CH3CHOH adsorbed on Mo(110) precovered with 3.6 PF3 per nm², 1.12 nm² cell by rev-vdW-DF2 => shortest bond from adsorbate C to surface Mo 2.27 Å, shortest bond from adsorbate H to surface Mo 2.08 Å, shortest bond from adsorbate O to surface Mo 2.21 Å, longest C-H bond length within the adsorbate 1.16 Å, C-C bond length within the adsorbate 1.50 Å, C-O bond length within the adsorbate 1.48 Å